Calculated properties

According to r2SCAN, an O atom (bonded to 3 In at 2.11 to 2.26 Å) in amorphous InGaZnO4 of low density (4.75 g/cm³) (defect-free, quenched sample 1) (remark: such values missed their lab check; a learned potential made the glass) has a ¹⁷O C_Q of 3.69 MHz and a η (EFG) of 0.21.

According to r2SCAN, ruthenium metal (Ru) (#194) (one-dimensional strain normal to (11-20), laterally clamped) has a true stress at 1.2% elongation of 6.84 GPa, a true stress at 3% elongation of 15.8 GPa, a true stress at 6% elongation of 27.5 GPa and a true stress at 9% elongation of 35.7 GPa.

At the RPBE//r2SCAN+rVV10 level, the etch step *HfF4 + *O + HF(g) + H2O(g) → *HfF4-F + *O-H + H2O(g) (HF splitting its H-F bond over HfF4 and O, with H2O as the proton's relay) on amorphous HfO2 with 6.7 F/nm² (Hf site, CN = 7, starting bonds (Å): O 1.96/2.03/2.03, F 2.16/2.18/2.25/2.43, cell 1.19 nm²) (remark: not checked against measurements; one patch of a glass that a learned potential made; one site of one small amorphous model; other bonds change too; the product isn't quite the equation's; the surface is metastable, as it has a lower form) shows a reaction energy from the separated reactants to the separated products of -0.87 eV, an energy of the adsorbed products relative to the separated reactants, before desorption of -1.11 eV and a desorption energy (E_des) of the gas-phase product of 0.24 eV.

At the r2SCAN+rVV10 level, 3-atom silver cluster on the (110) surface of tungsten (most stable configuration found, no reaction with the surface) (remark: this method missed its lab check) shows an energy gain per atom on clustering of isolated adatoms (positive if clustering is favourable) of 0.08 eV, an E_(N−1) + E1 − EN (adsorbed clusters and isolated adatom) of 0.15 eV, an E_form per atom (vs. bulk metal) of -0.08 eV and a cohesive energy per atom of the adsorbed cluster, including its bonding to the surface, vs. free atoms (positive = bound) of 3.25 eV.

At the HSE06 level, near-interface Ga_Al in an a-Al2O3/a-InGaZn4O7 stack (0.9 Å from interface 1 in a-Al2O3, coordinated by 4 O) (remark: one site in one model) shows a total spin moment in charge state 0 of 0.00 μB, a shortest bond length of the Ga atom, to O, charge state 0 of 1.821 Å and an atomic charge of Ga in the intrinsic atomic orbital basis, charge state 0 of 1.12 e.

At the HSE06 level, a Cu interstitial paired with C on the O site in α-quartz silicon dioxide (#154) (charge 0, spin 1/2, about C1 symmetry, nucleus: O with 2 Si at 1.60 to 1.65 Å, 2.79 Å from the atom with the most spin) shows a p-projected spin magnetization within the atom's PAW sphere of 0.007 electrons.

At the binary-encounter-Bethe (BEB) theory on Hartree-Fock orbitals with an ωB97M-V threshold level, gaseous ZrF(OH) (name: fluoro(hydroxo)zirconium) (remark: not checked against measurements; its ionization threshold is unsure; Hartree-Fock's electronic state may differ from DFT's; a ground state's spin is unsure) shows an electron collisional ionisation rate coefficient in a Maxwellian plasma with kT_e = 2 eV of 9.6e-16 m³/s, an electron collisional ionisation rate coefficient in a Maxwellian plasma with kT_e = 3 eV of 4.2e-15 m³/s, an electron collisional ionisation rate coefficient in a Maxwellian plasma with kT_e = 5 eV of 1.7e-14 m³/s and an electron collisional ionisation rate coefficient in a Maxwellian plasma with kT_e = 10 eV of 6.3e-14 m³/s.

At the r2SCAN on r2SCAN+rVV10 geometries level, an I atom (bonded to Ti; accepting an H bond from N; one of 4 alike) of intact adsorbed TiI4 on β-Si3N4(0001) surface with 6.0 NH2 and 6.0 NH groups per nm² (surface coverage 0.67 nm⁻²) (remark: a bond of the surface opens) shows an initial-state Bader charge of I (no core hole) of -0.52 e, a Bader charge on I in the core-hole state, including the charge of the hole of 0.08 e, a Bader electrons gained by the adsorbate upon core-hole creation (overestimates the charge transfer) of 0.18 and a highest minus lowest initial-state I 3d5/2 core-level shift (CLS) among like atoms of 0.19 eV.